DFT results

* AlN(0001) with θ(NH₂) = 0.75 and θ(NH₃) = 0.25 per top-layer Al atom, reaction N-H* + Mo(cht)(CO)3 → N-Mo(CO)3(cht·H)* (Mo(cht)(CO)3 = tricarbonyl(cycloheptatriene)molybdenum), 10 Pa gas pressure, 1.00 nm² cell: transition-state theory on r²SCAN+rVV10 (remark: this method missed its lab check on sticking probabilities; the polar slab has an unscreened field; with estimated vibrations) log10 of the attempt frequency for reaction from the adsorbed state in s⁻¹ at 250 °C 12.8, log10 k_fwd (k_fwd in s⁻¹, adsorbed reactant) at 250 °C -12.5
* monoclinic (P21/c) Hf₀.₅Zr₀.₅O₂ where Ta occupies 3.12% of the cation sites and N occupies 1.56% of the anion sites, zero external stress, random alloy modelled by one Zr₁₆Hf₁₅TaO₆₃N SQS: PBEsol (remark: not checked against measurements) calculated bandgap (counting any defect levels) 3.51 eV
* SiH₂OC(CH₃)(CHC(CH₃)(O))(a) → acac(a) + SiH₂(a) on NiSi (111) with Ni/Si termination, acac: acetylacetonate: optB88-vdW//rev-vdW-DF2 (remark: not checked against measurements) ΔEr (each adsorbed species calculated separately) -0.11 eV
* H₂S on an initially clean (100) surface of TiC, molecularly adsorbed at 0.82 per nm²: r²SCAN+rVV10 (remark: at best metastable, as a reacted form is lower in r2SCAN+rVV10) shortest bond from adsorbate S to surface Ti 2.73 Å, largest change in sulfur-hydrogen bond length on adsorption 0.005 Å